| Formula | Space group | Case | Theory | Zero-phonon energy for electron capture at a centre of charge 0 [eV] | Franck-Condon shift dFC for capture of an electron by a center of charge 0 [eV] | Average phonon energy ⟨ħω⟩ for electron trapping at a defect of charge 0 [meV] | Lower-bound Huang-Rhys factor for capture of an electron by the defect with charge 0 | Classical CC-diagram barrier to nonradiative electron trapping by a defect of charge 0 [eV] | Free-to-bound emission peak (radiative electron capture, initial q = 0) [eV] |
|---|---|---|---|---|---|---|---|---|---|
| defect chalcopyrite HgAl2Se4 | I-4, tetragonal | magnesium substitutional on aluminum, Wyckoff site 2c, atomic coordinates 0, 0.5, 0.25 | r²SCAN with HSE06 band edges | 1.75 | 0.64 | 23 | 27.6 | 0.49 | 1.11 |